We ran optB88-vdW//rev-vdW-DF2 on Ni/Si-terminated NiSi(111) with adsorbed CH3CH(CH3)NCCH2 (remark: the same calculation in rev-vdW-DF2 missed its lab check on binding energies) and found that its harmonic free energy of adsorption at 10 Pa (200 °C) is -1.14 eV, its harmonic free energy of adsorption at 10 Pa (300 °C) is -0.82 eV and its harmonic free energy of adsorption at 10 Pa (400 °C) is -0.51 eV.
When MoF4 adsorbed on Si-terminated tetragonal MoSi2(112) is calculated with optB88-vdW//rev-vdW-DF2 (remark: the same calculation in rev-vdW-DF2 missed its lab check on binding energies; some starts fell apart, so it may be short-lived), the harmonic free energy of adsorption at 10 Pa (200 °C) is -1.55 eV, the harmonic free energy of adsorption at 10 Pa (300 °C) is -1.26 eV and the harmonic free energy of adsorption at 10 Pa (400 °C) is -0.97 eV.
When SiO/RuSi(110) (CsCl-type, Ru/Si-terminated) is calculated with rev-vdW-DF2 (remark: this method missed its lab check on binding energies; a pose that displaces a surface atom is lower), the harmonic free energy of adsorption at 10 Pa (200 °C) is -0.83 eV, the harmonic free energy of adsorption at 10 Pa (300 °C) is -0.60 eV and the harmonic free energy of adsorption at 10 Pa (400 °C) is -0.38 eV.
We ran optB88-vdW//rev-vdW-DF2 on the cyclo-CH(CH3)CH2CH2CH2CH2 adsorption structure on Ir(211) (remark: the same calculation in rev-vdW-DF2 missed its lab check on binding energies) and found that its harmonic free energy of adsorption at 10 Pa (200 °C) is 0.23 eV, its harmonic free energy of adsorption at 10 Pa (300 °C) is 0.49 eV and its harmonic free energy of adsorption at 10 Pa (400 °C) is 0.74 eV.
When Ti(N(CH3)2)3Cp adsorbed on Si-terminated C49-TiSi2(021) (axes a < c < b) is calculated with r²SCAN+rVV10//rev-vdW-DF2 (remark: the same calculation in rev-vdW-DF2 missed its lab check on binding energies), the harmonic free energy of adsorption at 10 Pa (200 °C) is 0.30 eV, the harmonic free energy of adsorption at 10 Pa (300 °C) is 0.63 eV and the harmonic free energy of adsorption at 10 Pa (400 °C) is 0.96 eV.
When adsorbed CF4 on W(110) is calculated with r²SCAN+rVV10//rev-vdW-DF2 (remark: the same calculation in rev-vdW-DF2 missed its lab check on binding energies), the harmonic free energy of adsorption at 10 Pa (200 °C) is 0.83 eV, the harmonic free energy of adsorption at 10 Pa (300 °C) is 1.04 eV and the harmonic free energy of adsorption at 10 Pa (400 °C) is 1.23 eV.
We ran r²SCAN+rVV10//rev-vdW-DF2 on SiF3N(CH3)2(ads) on NbSi2(10-12) with Si termination (remark: the same calculation in rev-vdW-DF2 missed its lab check on binding energies) and found that its harmonic free energy of adsorption at 10 Pa (200 °C) is 0.71 eV, its harmonic free energy of adsorption at 10 Pa (300 °C) is 0.97 eV and its harmonic free energy of adsorption at 10 Pa (400 °C) is 1.23 eV.
We ran r²SCAN+rVV10//rev-vdW-DF2 on Co(acac)3 adsorbed on Si-terminated CoSi2(111) (acac: acetylacetonate) (remark: the same calculation in rev-vdW-DF2 missed its lab check on binding energies) and found that its harmonic free energy of adsorption at 10 Pa (200 °C) is 0.38 eV, its harmonic free energy of adsorption at 10 Pa (300 °C) is 0.73 eV and its harmonic free energy of adsorption at 10 Pa (400 °C) is 1.08 eV.